Compound & Case & Theory & Remark & Result \\
\hline
(CH₃)₂NNH₂(ads) → CH₃N(CH₂)NH₂(ads) + H(ads) on Me-amd-precovered (2.5 nm⁻²) Rh(111) & 1.57 nm² cell, Me-amd: N,N'-dimethylacetamidinate & rev-vdW-DF2 & this method missed its lab check on clean surfaces' barriers; any barrier to entering the layer is left out & apparent activation barrier, referenced to the gas-phase reactant -0.38 eV \\
decomposition of adsorbed Nb(CH$_3$)$_3$Cl$_2$ to adsorbed Nb(CH$_2$)(CH$_3$)$_2$Cl$_2$ and adsorbed H on silicon-terminated NbSi$_2$(10$\bar{1}$2) with 13.7 preadsorbed silicon atoms per square nanometer & surface cell area 1.53 nm² & rev-vdW-DF2 & this method missed its lab check on clean surfaces' barriers; the layer has a lower arrangement that the search missed & apparent activation barrier, referenced to the gas-phase reactant 0.43 eV \\
SiH$_3$CH$_3$* → SiH$_2$CH$_3$* + H* on Co/Si-terminated CoSi(100) with 3.4 preadsorbed CH$_2$CHCH$_2$ per nm² & surface cell area 1.17 nm² & RPBE//rev-vdW-DF2 & the barrier may be too high, as the path starts above the reactants' lowest state; the layer rearranges into a higher form than its reference, and a lower one may exist & apparent activation barrier, referenced to the gas-phase reactant 0.80 eV; change in transition-state energy from the clean surface, with both energies relative to the gas 1.09 eV \\
N$_2$O(ads) → NO(ads) + N(ads) on Mo(110) at a CO precoverage of 10.7 nm⁻² & surface cell area 1.12 nm² & optB88-vdW//rev-vdW-DF2 & the same calculation in rev-vdW-DF2 missed its lab check on clean surfaces' barriers; the barrier may be too high, as the path starts above the reactants' lowest state; any barrier to entering the layer is left out & apparent activation barrier, referenced to the gas-phase reactant -0.68 eV \\